Calculated properties

MACE-MPA-0 (machine-learned potential) gives Ti3Se4 (C2/m) (at 6 GPa) an atomic volume of 18.5 Å3/atom.
HSE06 hybrid DFT gives alpha-NiMoO4 (C2/m) (+1.6% biaxial strain in the (001) plane) a calculated electronic band gap of 4.21 eV. In the lab, unstrained NiMoO4 (C2/m) shows a band gap of 2.2 eV.
r2SCAN meta-GGA predicts that ordered Sn<sub>1.5</sub>Ge<sub>0.5</sub>C<sub>5</sub> (R3m, No. 160) has an atomic volume of 11.2 Å3/atom.
HSE06 hybrid DFT predicts that LaCu3Al2 (P6/mmm) (remark: without LO-TO splitting) has an ω<sub>max</sub>(Γ) of 311 cm⁻¹.
r2SCAN+D3(BJ) gives ordered Sc<sub>2</sub>Se<sub>1.5</sub>Te<sub>1.5</sub> (R-3m, No. 166) a CBM effective mass of 0.59 m_e.
DFT (PBEsol) gives MoNi<sub>3</sub>Cu<sub>4</sub> (P-4m2, No. 115) (on the lattice of CoNi3Cu4) a mean NN distance of 2.445 Å and an average nearest-neighbor distance at the 12-coordinate Mo site of 2.511 Å.
r2SCAN meta-GGA predicts that Mg<sub>3</sub>LaHf<sub>2</sub> (P4/mmm, No. 123) has an atomic volume of 24.0 Å3/atom.
HSE06 hybrid DFT gives Sc<sub>4</sub>CoAg<sub>2</sub>Ga (R-3m, No. 166) (on the lattice of Sc4CoCu2Ga) an electronic density of states near the Fermi level (within about 0.2 eV) of 0.480 states/eV per atom.